DFT results

r2SCAN gives RhPt4Cu4 in I4/mmm an ω_p of 5.02 eV, a v_F,rms of 3.95 ×10⁵ m/s, a ρλ of 8.82 ×10⁻¹⁶ Ω m², a minimum plasma frequency of 4.59 eV, a ħω_p (max) of 5.78 eV and a ρ × λ (best axis) of 6.86 ×10⁻¹⁶ Ω m².
r2SCAN gives Sr2NiPt3Ge4 in P-4m2 an avg. Bader charge (Sr) of 1.42 e, an avg. Bader charge (Ni) of -0.16 e, an avg. Bader charge (Pt) of -1.16 e and an avg. Bader charge (Ge) of 0.20 e.